With r2SCAN and r2SCAN+rVV10, we obtain for monoclinic In2GaF5 (C2/c) a clamped-ion dielectric permittivity ε(∞) of 3.91, an ionic dielectric constant ε_ion of 17.7, a refractive index n of 1.98, a linear birefringence of 0.264, a reflectivity below the band gap of 0.108 and an αel of 15.6 Å³ per formula unit.

Calculations on Zn3MnFe8O16 (P-4m2) with HSE06 yield a clamped-ion dielectric permittivity ε(∞) of 4.90, a refractive index n of 2.21, a linear birefringence of 0.012, a reflectivity below the band gap of 0.143 and an αel of 41.0 Å³ per formula unit.

With r2SCAN, we obtain for warwickite-type MgScO(BO3) a clamped-ion dielectric permittivity ε(∞) of 3.28, an ionic dielectric constant ε_ion of 7.85, a refractive index n of 1.81, a linear birefringence of 0.033, a reflectivity below the band gap of 0.083 and an αel of 7.37 Å³ per formula unit.

Calculations on monoclinic Cu2CdSiSeS3 (Cm) with r2SCAN yield a clamped-ion dielectric permittivity ε(∞) of 7.16, an ionic dielectric constant ε_ion of 2.76, a refractive index n of 2.68, a linear birefringence of 0.051, a reflectivity below the band gap of 0.208 and an αel of 25.5 Å³ per formula unit.

With HSE06, we obtain for triclinic Ba2Cu2RhF12 (P-1) a clamped-ion dielectric permittivity ε(∞) of 4.83, a refractive index n of 2.20, a linear birefringence of 1.354, a reflectivity below the band gap of 0.140 and an αel of 30.5 Å³ per formula unit.

Calculations on CaSi7N10 (Pc) with HSE06 yield a clamped-ion dielectric permittivity ε(∞) of 3.77, a refractive index n of 1.94, a linear birefringence of 0.018, a reflectivity below the band gap of 0.103 and an αel of 24.4 Å³ per formula unit.

Calculations on hexagonal thallous phosphate (P6_3) with r2SCAN yield a clamped-ion dielectric permittivity ε(∞) of 4.26, an ionic dielectric constant ε_ion of 8.67, a refractive index n of 2.06, a linear birefringence of 0.056, a reflectivity below the band gap of 0.121 and an αel of 19.9 Å³ per formula unit.

Calculations on half-Heusler titanium nickel tin with r2SCAN yield a clamped-ion dielectric permittivity ε(∞) of 21.4, an ionic dielectric constant ε_ion of 7.08, a refractive index n of 4.63, a linear birefringence of 0.000, a reflectivity below the band gap of 0.416 and an αel of 10.7 Å³ per formula unit.

With r2SCAN, we obtain for tetragonal BaCdAsF (P4/nmm) a clamped-ion dielectric permittivity ε(∞) of 7.06, an ionic dielectric constant ε_ion of 10.3, a refractive index n of 2.66, a linear birefringence of 0.640, a reflectivity below the band gap of 0.205 and an αel of 15.0 Å³ per formula unit.

With r2SCAN and HSE06, we obtain for lacunar spinel AlMo4S8 (F-43m) a clamped-ion dielectric permittivity ε(∞) of 9.16, an ionic dielectric constant ε_ion of 0.81, a refractive index n of 3.03, a linear birefringence of 0.000, a reflectivity below the band gap of 0.253 and an αel of 40.9 Å³ per formula unit.

Calculations on orthorhombic Cu2ZnO3 (Pmmn) with HSE06 yield a clamped-ion dielectric permittivity ε(∞) of 5.04, a refractive index n of 2.24, a linear birefringence of 0.375, a reflectivity below the band gap of 0.147 and an αel of 8.41 Å³ per formula unit.

With HSE06, we obtain for cubic SrLaFeTiO6 (F-43m) a clamped-ion dielectric permittivity ε(∞) of 5.10, a refractive index n of 2.26, a linear birefringence of 0.000, a reflectivity below the band gap of 0.149 and an αel of 16.6 Å³ per formula unit.

Calculations on Y2ScSbO7 (Imma) with HSE06 yield a clamped-ion dielectric permittivity ε(∞) of 3.84, a refractive index n of 1.96, a linear birefringence of 0.013, a reflectivity below the band gap of 0.105 and an αel of 16.1 Å³ per formula unit.

Calculations on monoclinic Zr5Ti7O24 (P2) with r2SCAN yield a clamped-ion dielectric permittivity ε(∞) of 5.72, an ionic dielectric constant ε_ion of 56.1, a refractive index n of 2.39, a linear birefringence of 0.198, a reflectivity below the band gap of 0.168 and an αel of 57.6 Å³ per formula unit.

Calculations on monoclinic Mg3WO6 (P2_1/c) with HSE06 yield a clamped-ion dielectric permittivity ε(∞) of 3.91, a refractive index n of 1.98, a linear birefringence of 0.044, a reflectivity below the band gap of 0.108 and an αel of 12.0 Å³ per formula unit.

With HSE06, we obtain for orthorhombic Sr3GeSe4 (Pmm2) a clamped-ion dielectric permittivity ε(∞) of 6.42, a refractive index n of 2.53, a linear birefringence of 0.280, a reflectivity below the band gap of 0.188 and an αel of 35.7 Å³ per formula unit.